First-principles data

When an As-on-Sb substitution (AsSb) (next to 3 Al and 1 In) in Al$_3$In$_4$P$_5$Sb$_2$ (Cm, #8) (substitution level 1/4) is calculated with DFT-LDA, the computed widest band gap in the vicinity of the Fermi level is 0.260 eV and the computed energy gap between occupied and unoccupied states is 0.260 eV.
In experiments on Zn2SiO4 (willemite, R-3), the band gap is 5.4 eV. When wadsleyite-type Zn$_2$SiO$_4$ is calculated with HSE06 hybrid DFT, the computed widest band gap in the vicinity of the Fermi level is 4.159 eV and the computed energy gap between occupied and unoccupied states is 4.159 eV.
When a neutral vacant S site (VS) (site 1 of 3) in Hg$_2$Cd$_4$S$_5$Te (C222, #21) (simulation box of 24 atoms) is calculated with HSE06 hybrid DFT, the computed widest band gap in the vicinity of the Fermi level is 1.995 eV and the computed energy gap between occupied and unoccupied states is 1.995 eV.
When Sr4IrO6 (R-3c) is calculated with HSE06 hybrid DFT, the computed widest band gap in the vicinity of the Fermi level is 2.333 eV, the computed energy gap between occupied and unoccupied states is 1.102 eV and the maximum site-projected spin moment is 0.695 μ_B.